Calculated properties

When the reaction CF3C(O)CC(O)CF(O)O* → CF3C(O)CCO* + OCFO* on Cu(111) is calculated with r2SCAN+rVV10//rev-vdW-DF2 (remark: not checked against measurements), the reaction energy (each species adsorbed separately) is -1.02 eV.